Calculated properties

- monoclinic Sb2 Se7 Si1 (P21): r²SCAN+rVV10 E_exf per unit area 22.7 meV Å⁻²